Within r2SCAN+rVV10, Si (111) (Fd-3m) with a Bi2In4S9 (101) (P2_1/m) overlayer, fit 3 is found to have a shortest distance across of 2.17 Å.
Pm-3m YMg(111) on P63/mmc CaIn2P2(0001) was studied in r2SCAN+rVV10, where its shortest distance across equals 2.67 Å and its interface dipole equals -1.52 eV.
Within r2SCAN+rVV10, LaNi2 (111) (Fd-3m) with an YCu5 (0001) (P6/mmm) overlayer is found to have a shortest distance across of 2.43 Å and a contact potential of 1.15 eV.
GaGeTe (0001) (R-3m) with a Zr5Te6 (10-10) (P-3m1) overlayer was studied in r2SCAN+rVV10, where its shortest distance across equals 3.93 Å and its interface dipole equals -0.0120 eV.
Within r2SCAN+rVV10, ThCl4 (101) (I4_1/amd) with a Na (110) (Im-3m) overlayer is found to have a shortest distance across of 2.80 Å and an interface dipole of -0.994 eV.
KYS2 (10-14) (R-3m) with a WC (10-10) (P-6m2) overlayer, fit 2 was studied in r2SCAN+rVV10, where its shortest distance across equals 1.86 Å and its interface dipole equals 1.72 eV.
Within r2SCAN+rVV10, FeSi2 (110) (Cmce) with an Au (110) (Fm-3m) overlayer is found to have a shortest distance across of 2.34 Å and an interface dipole of 0.0251 eV.
Within r2SCAN+rVV10, ScVO4 (101) (I4_1/amd) with an Al (100) (Fm-3m) overlayer is found to have a shortest distance across of 1.85 Å and an interface dipole of 0.745 eV.